Calculated properties

SrCa$_3$Cl$_4$Br$_4$ in Cm, #8 | optB88-vdW | energy relative to the composition-weighted average of SrClBr and CaClBr in their P21/m forms: 4.470 meV per atom
YAgSe$_2$ in P3m1, #156 | r2SCANh | theoretical VBM–CBM gap: 2.60 eV
Ti6HfAl in P-6m2 | DFT (r2SCAN) | lowest optical phonon frequency at Γ (imaginary shown as negative): 82.34 cm⁻¹
HfTa$_2$S$_5$Se in P3m1, #156 | rVV10 | incompressibility: 44 GPa
Hf$_2$SnSSe$_5$ in P3m1, #156, +1.6% strain applied along the [11$\bar{2}$0] axis | rev-vdW-DF2 | E(ε) − E(0): 2.139 meV per atom | stress along the uniaxial loading direction (positive for tension): 1.666 GPa
TaVMoRu in P4mm, +1.5% biaxial strain in the (100) plane | r2SCAN-L | N(E) within ~0.2 eV of E$_F$: 0.450 states/eV per atom | mean Fermi velocity ⟨v$_F$⟩: 3.481 10⁵ m/s | E(ε) − E(0): 9.682 meV per atom | ⟨σ$_∥$⟩ (tension positive): 6.844 GPa
PdNi$_2$Al in P4/mmm, #123, -1.5% strain applied along the [001] axis | DFT (PBEsol) (remark: without LO-TO splitting) | highest optical phonon frequency at Γ: 309 cm⁻¹
Heusler TiPd2Sn in Fm-3m | SCAN (remark: doubtful: it includes the strain energy of another functional's geometry) | formation energy per atom: -0.66 eV/atom
La2YF3Br6 in C2/m | PET-MAD-S 1.6+D3(BJ) (machine-learned potential) (remark: doubtful: it relaxed to a cell whose proportions differ from the given one's by over 8%) | G$_H$: 12.37 GPa | isotropic Young's modulus in the Voigt–Reuss–Hill (VRH) scheme: 30.96 GPa | max. Γ phonon freq. (computed cell): 462.1 cm⁻¹ | Hill-averaged Poisson ratio: 0.251
TlSbF$_4$ in C2, #5, (001)-plane biaxial strain: +2%, cell clamped out of plane | MACE-MPA-0 (machine-learned potential) (remark: without LO-TO splitting) | highest optical phonon frequency at Γ: 496 cm⁻¹
B$_4$P$_2$AsSb in P3m1, #156 | DFT (PBEsol) | θ$_D$ from the mean sound velocity: 716.3 K
Zn$_2$Y$_6$Ga$_3$Si in I4mm, #107, keeping the Mg$_2$Y$_6$Ga$_3$Si lattice | DFT (r2SCAN) | N(E) within ~0.4 eV of E$_F$: 0.526 states/eV per atom
AlGaO$_2$Cl$_2$ in Pmm2, #25 | HSE06+D3 | theoretical E$_g$^dir: 6.105 eV
K$_3$AuO$_2$ in Ibam, #72, keeping the K$_3$AgO$_2$ lattice | revM11 | theoretical VBM–CBM gap: 8.05 eV
NaPtPO$_4$ in I4/mcm, #140 | WC | theoretical VBM–CBM gap: 1.98 eV
HfZrTiS6 in No. 149 | BEEF-vdW | atomic volume: 23.3 Å³ per atom